crystal; symmetry; system; theory; remark; computed bandgap [eV]
Fe4Co3; R-3m; (0001)-oriented surface, film 11.3 angstroms in thickness; HSEsol; -; 0.00
Ga2Al2PSb3; Pmm2; -; HSE06 hybrid DFT; -; 0.82
Cd4Zn6TeS3Se6; Pm; -; DFT (PBEsol); -; 0.72
Hf3RuZn2; -; (110)-oriented film, t ≈ 9 Å, outermost Ru atoms replaced with Mn; HSE06 hybrid DFT; -; 0.00
In2Ga3PSb4; R3m; -; HSE12s+SOC; doubtful: the k-points may have missed a band edge, or a crossing of bands; 0.25
Mg2Zn3S4Se; Imm2; (010)-oriented surface, film 7.8 angstroms in thickness; HISS; -; 3.90
Nb2Co; I4/mcm; (101)-oriented surface, film 3.8 angstroms in thickness; HSE06 hybrid DFT; -; 0.00
InAl3As4; Pmm2; -; GW (G0W0 from PBE); -; 1.84